Computed values

cubic perovskite CaCsCl$_{3}$ (Pm$\bar{3}$m, no. 221) ((110) biaxial strain, ε = +1.5%) was studied in DFT-LDA, where its volume equals 29.4 Å3/atom.
Ga$_{2}$NAs (P3m1, no. 156) was studied in GGA-PBE, where its volume equals 17.4 Å3/atom.